Calculated properties

HSE06 hybrid DFT predicts that a Ge-on-N substitution (Ge_N) in β-trisilicon tetranitride (charge +2, spin 1/2, on the N site with 3 Si at a mean 1.73 Å, about C1 symmetry, nucleus: N with 3 Si at 1.71 to 1.74 Å, 2.95 Å from the atom with the most spin) (remark: this charge is never the stable one) has an a_iso(¹⁴N) of 12.8 MHz, a ¹⁴N anisotropic hyperfine constant b (A∥ = a + 2b) of 3.96 MHz, a ¹⁴N nuclear quadrupole coupling constant of -1.76 MHz, an asymmetry parameter of the electric-field-gradient (EFG) tensor of 0.16, an integrated spin magnetization in the atom's Voronoi volume of 0.074 electrons and a s-projected spin magnetization within the atom's PAW sphere of 0.005 electrons.
DD-PBE0 on HSE06 geometries gives an As-on-Al substitution (As_Al) in wurtzite aluminium nitride (charge +1, spin 1/2, about Cs symmetry, nucleus: N with 3 Al at 1.88 to 1.91 Å and 1 As at 2.04 Å, with the most spin) (remark: this charge is never the stable one) an a_iso(¹⁴N) of 77.4 MHz, a ¹⁴N anisotropic hyperfine constant b (A∥ = a + 2b) of 13.0 MHz, a ¹⁴N nuclear quadrupole coupling constant of 2.22 MHz and an integrated spin magnetization in the atom's Voronoi volume of 0.261 electrons.